Computed values

r2SCAN+rVV10 gives polar orthorhombic (Pca21) Hf0.5Zr0.5O2 with Ti on 6.25% of the cation sites (stress-free, one quasi-random Hf15Zr15Ti2O64 cell, lowest unconstrained path found for polarization reversal in 32 formula units) (remark: not checked against measurements) an activation barrier for ferroelectric switching of 51.5 meV per formula unit.
HSE06 on r2SCAN+rVV10 geometries gives polar orthorhombic (Pca21) ZrO2 with Sc on 3.12% of the cation sites and F on 1.56% of the anion sites (stress-free, one quasi-random Zr31ScO63F cell, uniform polarization reversal with oxygen crossing the cation planes, through Pbcm) (remark: not checked against measurements) an activation barrier for ferroelectric switching of 159.0 meV per formula unit.
LDA gives polar orthorhombic ZrO2 with Ge substituting for 6.25% of the cations ((001) film at +1% biaxial strain, one quasi-random Zr30Ge2O64 cell, uniform polarization reversal with oxygen crossing the cation planes, through Pbcm) (remark: not checked against measurements) an activation barrier for ferroelectric switching of 146.8 meV per formula unit, an E_reversed − E_initial (dopants fixed in place) of 0.4 meV per formula unit and a half the switched polarization along c of 76.4 μC/cm2.
HSE06 on r2SCAN+rVV10 geometries gives lutetium-doped wurtzite GaN (50% of cation sites) (stress-free, one quasi-random Ga24Lu24N48 cell, uniform polarization reversal through the layered hexagonal structure) (remark: not checked against measurements) an activation barrier for ferroelectric switching of 138.5 meV per formula unit.
PBEsol predicts that lanthanum-doped wurtzite AlN (8.33% of cation sites) ((0001) film at -1% biaxial strain, one quasi-random Al44La4N48 cell, uniform polarization reversal through the layered hexagonal structure) (remark: not checked against measurements) has an activation barrier for ferroelectric switching of 473.0 meV per formula unit, an E_reversed − E_initial (dopants fixed in place) of 0.8 meV per formula unit and a half the switched polarization along c of 131.1 μC/cm2.
r2SCAN+rVV10 predicts that polar orthorhombic (Pca21) Hf0.5Zr0.5O2 with Sn on 18.8% of the cation sites (stress-free, one quasi-random Hf13Zr13Sn6O64 cell, uniform polarization reversal through the tetragonal structure) (remark: not checked against measurements) has an activation barrier for ferroelectric switching of 52.2 meV per formula unit, an E_reversed − E_initial (dopants fixed in place) of 1.9 meV per formula unit and a half the switched polarization along c of 46.7 μC/cm2.
LDA predicts that oxygen-deficient ferroelectric o-phase Hf0.25Zr0.75O2 (Pca2_1), uncompensated, O-site vacancy fraction 6.25% (stress-free, one quasi-random Zr24Hf8O60 cell, uniform polarization reversal with oxygen crossing the cation planes, through Pbcm) (remark: not checked against measurements) has an activation barrier for ferroelectric switching of 94.7 meV per formula unit, an E_reversed − E_initial (dopants fixed in place) of 11.0 meV per formula unit and a half the switched polarization along c of 61.8 μC/cm2.
PBEsol predicts that charge-compensated W-doped polar orthorhombic HfO2 (Pca2_1) with W on 12.5% and vacancies on 6.25% of the cation sites (stress-free, one quasi-random Hf26W4O64 cell, uniform polarization reversal through the tetragonal structure) (remark: not checked against measurements; the tetragonal structure is distorted) has an activation barrier for ferroelectric switching of 90.9 meV per formula unit, an E_reversed − E_initial (dopants fixed in place) of 39.6 meV per formula unit and a half the switched polarization along c of 51.8 μC/cm2.
HSE06 on r2SCAN+rVV10 geometries gives boron-doped wurtzite GaN (16.7% of cation sites) ((0001) film at -2% biaxial strain, one quasi-random Ga40B8N48 cell, lowest unconstrained path found for polarization reversal in 48 formula units) (remark: not checked against measurements) an activation barrier for ferroelectric switching of 106.9 meV per formula unit.
r2SCAN+rVV10 gives boron-doped wurtzite GaN (4.17% of cation sites) ((0001) film at +3% biaxial strain, one quasi-random Ga46B2N48 cell, lowest unconstrained path found for polarization reversal in 48 formula units) (remark: not checked against measurements) an activation barrier for ferroelectric switching of 100.5 meV per formula unit.
r2SCAN+rVV10 predicts that polar Pca2₁ Hf0.5Zr0.5O2 with cation-site fractions of 6.25% Lu and 6.25% Ta (stress-free, one quasi-random Hf14Zr14Lu2Ta2O64 cell, uniform polarization reversal with the polar and spacer layers swapping roles) (remark: not checked against measurements; another path to the same state is lower) has an activation barrier for ferroelectric switching of 88.8 meV per formula unit.
PBEsol gives yttrium- and scandium-doped Pca2_1 Hf0.5Zr0.5O2 with the two dopants on 6.25% and 6.25% of the cation sites respectively and 3.12% of the O sites vacant for charge compensation (stress-free, one quasi-random Hf14Zr14Y2Sc2O62 cell, uniform polarization reversal with oxygen crossing the cation planes, through Pbcm) (remark: not checked against measurements; the polar phase is strongly distorted) an activation barrier for ferroelectric switching of 171.3 meV per formula unit, an E_reversed − E_initial (dopants fixed in place) of 20.1 meV per formula unit and a half the switched polarization along c of 77.1 μC/cm2.